## the aqueous oxidation of the Ge-Si bond of Ge(OH)-Si at a corner of a ten-atom cage cut from silicon and capped with H, as on a (111) face, with Si elsewhere (a cluster model of SiGe) by HO2⁻, 3 further explicit waters, etchant at 1 mol/L, multistep oxidation
r2SCAN-D4/SMD//B3LYP-D4 results
remark: this method missed its lab check; the change with temperature is unreliable; ωB97M-V's barriers for Ge and SiGe are far above those from measured etch rates
per-bond log10 TST rate (rate in s⁻¹) for 1 M etchant at T = 80 °C: 7.8

## Ga–N bond cleavage in Ga(OH)F(H2O)-NHGa(OH)2(H2O) (a cluster model of GaN) by HF2⁻ in aqueous solution, explicit solvation by 3 further H2O, 1 mol dm⁻³ etchant, mechanism in which the metal first coordinates the new ligand
LC-ωPBE-D3(BJ)/SMD//B3LYP-D4 results
remark: this method missed its lab check; the change with temperature is unreliable; the metal has fewer neighbors than in many solids, so may react far more easily than its film; the metal may hold too few waters; ωB97M-V's barriers on metals are below measured ones; forms with a further bridge, which can be much lower, were left out
per-bond log10 TST rate (rate in s⁻¹) for 1 M etchant at T = 80 °C: 3.0

## the aqueous cleavage of the Sn-O bond of Sn(OH)3-OSn(OH)3 (a cluster model of SnO2) by HF2⁻, no further explicit waters, etchant at 1 mol/L, a path on which the metal first binds the new group
LC-ωPBE-D3(BJ)/SMD//B3LYP-D4 results
remark: this method missed its lab check; the change with temperature is unreliable; the metal has fewer neighbors than in many solids, so may react far more easily than its film; the metal may hold too few waters; with so few waters the barrier may be far off; ωB97M-V's barriers on metals are below measured ones; forms with a further bridge, which can be much lower, were left out
per-bond log10 TST rate (rate in s⁻¹) for 1 M etchant at T = 80 °C: 5.5

## cleavage of the Sn-O bond of a Sn(OH)3-OGa(OH)2(H2O) model cluster (oxide of In, Ga, Zn or Sn, e.g. IGZO, ITO) by H3PO4 in water, explicit solvation by 3 further H2O, 1 mol dm⁻³ etchant, mechanism in which the metal first coordinates the new ligand
LC-ωPBE-D3(BJ)/SMD//B3LYP-D4 results
remark: this method missed its lab check; the change with temperature is unreliable; a lower path may exist; the metal has fewer neighbors than in many solids, so may react far more easily than its film; the metal may hold too few waters; ωB97M-V's barriers on metals are below measured ones; forms with a further bridge, which can be much lower, were left out
per-bond log10 TST rate (rate in s⁻¹) for 1 M etchant at T = 80 °C: 2.7
per-bond log10 TST rate (rate in s⁻¹) for 1 M etchant at T = 160 °C: 4.4